Simulation summary

| crystal | space group | case | method | remark | volume [Å³ per atom] |
|---|---|---|---|---|---|
| Bi1 Na1 O6 Ti2 | R3, no. 146 | - | SevenNet-0 (machine-learned potential) | - | 12.2 |
| O1 S8 W3 | Cmmm, no. 65 | at p = 2 GPa | hybrid DFT (HSE06) | - | 25.4 |
| Mn4 S1 Te3 | R3m, no. 160 | - | DFT (r2SCAN) | not the ground state | 29.7 |
| Ge1 Ta1 Ti1 | Fmmm, no. 69 | - | DFT (r2SCAN) | - | 16.4 |